First-principles data

| Crystal | Symmetry | Functional | Result |
|---|---|---|---|
| K2Cu3RhF12 | P-1 | r²SCAN+U | magnetic moment at the Rh site 0.56 μB |
| Na2CrF8 | C2/m | r2SCAN meta-GGA | magnetic moment at the Cr site 0.85 μB |
| Ba2YbTaO6 | R-3 | r2SCAN meta-GGA | magnetic moment at the Yb site 0.94 μB |
| UFe5Si3 | P4/mmm | r2SCAN meta-GGA | magnetic moment at the U site -2.28 μB |
| PuNCl | R-3m | r²SCAN+rVV10 | magnetic moment at the Pu site 3.65 μB; magnetic moment at the N site -0.23 μB |